Calculated properties

Compound; Space group; System; Functional; Theoretical band gap [eV]
SrO2; Cmcm; +2% (001) biaxial strain, out-of-plane dimension fixed; r2SCAN+D3(BJ); 2.96
Mg3Zr2; R-3m; +3% (0001) biaxial strain, out-of-plane dimension fixed; r²SCAN; 0.00
LiSrP; R-3m; -; evGW@r2SCAN; 2.31
YScIn2N4; Cm; -; GGA-PBEsol; 1.20
Pb4SSe2Te; P2/m; (001)-plane biaxial strain: +1.6%; HSE06; 0.58
In2Ga2AsP3; R3m; at 1 GPa; HSE06; 0.77
InAlAsSb; Pmm2; P = 2 GPa; GLLB-SC; 0.68
GeSbSe3; R3m; -; HSE03+SOC; 0.00